DFT results

crystal & space group & case & method & DOS near E$_F$ (about ±0.2 eV) [states/eV per atom] \\
\hline
Ba2LaAu & P4mm & (110) surface, 5.5 Å film & HSE06 & 1.045 \\